Task: estimate the r2SCAN result for the (001) facet of tetragonal LiSrN (space group P4$_{2}$/mmc) (outermost layer a half-occupied layer of LiN, subsurface Sr).
Answer: directionally averaged tensile surface stress 1.0 N/m

Q: What does r2SCAN give for the (001) facet of monoclinic Ca$_{2}$NiPtO$_{6}$ (space group C2/m) (outermost layer a half-occupied layer of Ni, subsurface O)?
A: The directionally averaged tensile surface stress is -1.0 N/m.

Q: What does r2SCAN give for the (001) facet of orthorhombic Ti$_{3}$Sn (outermost layer Ti$_{3}$Sn, subsurface Ti$_{3}$Sn)?
A: The directionally averaged tensile surface stress is 1.7 N/m.

Task: estimate the r2SCAN result for the (110) facet of antiperovskite Co$_{3}$CuN (outermost layer a half-occupied layer of Co, subsurface CoCuN).
Answer: directionally averaged tensile surface stress 1.5 N/m

Q: What does r²SCAN+rVV10 give for the (001) facet of orthorhombic Ba$_{3}$TaAs$_{3}$O (space group Pnma) (outermost layer Ba$_{3}$As, subsurface 2 As)?
A: The directionally averaged tensile surface stress is 0.6 N/m.

Q: What does r2SCAN give for the (001) facet of delta′-Ti$_{2}$N (outermost layer Ti, subsurface N)?
A: The directionally averaged tensile surface stress is 3.2 N/m.

Task: estimate the r²SCAN+U result for the (100) facet of triclinic AgFeV$_{2}$O$_{7}$ (space group P$\bar{1}$) (outermost layer O, subsurface O and AgFe).
Answer: directionally averaged tensile surface stress 0.2 N/m

Task: estimate the r2SCAN result for the (001) facet of tetragonal SrMnRuAs$_{2}$ (space group I$\bar{4}$m2) (outermost layer a half-occupied layer of Sr, subsurface As).
Answer: directionally averaged tensile surface stress 0.9 N/m